Calculated properties

## Cu in Fm-3m, solute W on the (111) surface, unreconstructed, with the B step (close-packed, with a triangular microfacet), on the vicinal (332) surface with terraces 11.7 Å wide, one W per 7.6 Å of step, with W in place of a top-layer Cu atom at the step's foot
RPBE on rescaled PBEsol geometries results
magnetic moment on the W atom: 0.0 μB